Calculated properties

transition-state theory on rev-vdW-DF2//r²SCAN+rVV10 (no better than guessing on published processes) gives the initial uptake of RuO4 after the inhibitor butylamine (100 Pa; a full layer wherever it stays) on clean Ru(0001) vs. amorphous SiO2 with 4.1 OH/nm² (precursor at 10 Pa) (remark: this method missed its lab check on sticking probabilities; first steps on ideal surfaces, not a film's selectivity; one patch of a glass that a learned potential made; the limits are for a further step that takes 1 s or no time; the slab has a lower form; this approach missed its lab check on selectivity; uptake on Ru(0001) may be too high) a minimum log10 ratio of the uptake rate on Ru(0001) to that on SiO2 at 150 °C of 12.2, a minimum log10 ratio of the uptake rate on Ru(0001) to that on SiO2 at 250 °C of 10.7, a minimum log10 ratio of the uptake rate on Ru(0001) to that on SiO2 at 350 °C of 9.6, an upper bound of log_10(r_Ru(0001)/r_SiO2), r = uptake rate, at 150 °C of 24.7, an upper bound of log_10(r_Ru(0001)/r_SiO2), r = uptake rate, at 250 °C of 23.1 and an upper bound of log_10(r_Ru(0001)/r_SiO2), r = uptake rate, at 350 °C of 21.9.